Q: What does DFT-PBE give for a (110)-oriented surface of zinc-blende Si0.5Ge0.5 (film thickness: 4.0 Å, termination: H)?
A: The electron affinity is 2.88 eV.